a pair of neutral H and B atoms in vacuum (for the lowest state found, signed by the polarity of the boron end) was studied in scalar-relativistic r²SCAN, where its μ at 0.05 Å separation equals 0.00 D, its μ at 0.07 Å separation equals 0.02 D, its μ at 0.1 Å separation equals 0.07 D, its μ at 0.125 Å separation equals 0.16 D, its μ at 0.15 Å separation equals 0.29 D and its μ at 0.2 Å separation equals 0.56 D.
gaseous GaC8H20Sb, the monomer of Ga3(C6H14Sb)3(Me)6 (C6H14Sb has SMILES C[CH](C)[Sb-][CH](C)C) (from the crystal with space group P21/c, 4 formula units per primitive cell) was studied in rev-vdW-DF2, where its μ equals 0.97 D.
a pair of neutral Mo and Cs atoms in vacuum (for the lowest state found, signed by the polarity of the cesium end) was studied in scalar-relativistic r²SCAN, where its μ at 1.4 Å separation equals 0.06 D, its μ at 1.5 Å separation equals 0.14 D, its μ at 1.6 Å separation equals 0.34 D, its μ at 1.8 Å separation equals 0.61 D, its μ at 2 Å separation equals 1.64 D and its μ at 2.2 Å separation equals 6.09 D.
a pair of neutral Rb and La atoms in vacuum (for the lowest state found, signed by the polarity of the lanthanum end) was studied in scalar-relativistic r²SCAN, where its μ at 0.8 Å separation equals 0.55 D, its μ at 0.9 Å separation equals 0.77 D, its μ at 1 Å separation equals 1.84 D, its μ at 1.1 Å separation equals 2.37 D, its μ at 1.2 Å separation equals 3.25 D and its μ at 1.3 Å separation equals 1.56 D.
gaseous RhF was studied in PBE0-D3(BJ) (remark: spin-orbit coupling is treated only roughly), where its μ equals 4.77 D, its E_HOMO equals -6.67 eV, its theoretical E_gap (HOMO-LUMO) equals 3.68 eV, its ZPE equals 3.3 kJ mol⁻¹, its entropy at 298 K and standard pressure equals 240 J/(mol K) and its harmonic vibrational frequency of the most intense IR band equals 545 cm⁻¹.
gaseous NbO(NMe2)3 was studied in PBE0-D3(BJ), where its μ equals 3.31 D, its E_HOMO equals -5.78 eV, its theoretical E_gap (HOMO-LUMO) equals 5.42 eV, its ZPE equals 651.9 kJ mol⁻¹, its entropy at 298 K and standard pressure equals 533 J/(mol K) and its harmonic vibrational frequency of the most intense IR band equals 993 cm⁻¹.
a pair of neutral Ti and Cu atoms in vacuum (for the lowest state found, signed by the polarity of the copper end) was studied in scalar-relativistic r²SCAN, where its μ at 0.2 Å separation equals 1.51 D, its μ at 0.25 Å separation equals -1.09 D, its μ at 0.3 Å separation equals -1.18 D, its μ at 0.35 Å separation equals -1.24 D, its μ at 0.4 Å separation equals -2.59 D and its μ at 0.45 Å separation equals -2.30 D.
Within scalar-relativistic r²SCAN, a pair of neutral Ru and Os atoms in vacuum (for the lowest state found, signed by the polarity of the osmium end) is found to have a μ at 0.4 Å separation of -3.35 D, a μ at 0.45 Å separation of 0.49 D, a μ at 0.5 Å separation of -0.73 D, a μ at 0.6 Å separation of 1.07 D, a μ at 0.7 Å separation of 0.42 D and a μ at 0.8 Å separation of -0.44 D.